First-principles data

compound & space group & theory & calculated E$_{gap}$ [eV] \\
\hline
BiCu$_3$La$_3$Sb$_3$ & R3c & HSE06 & 0.52 \\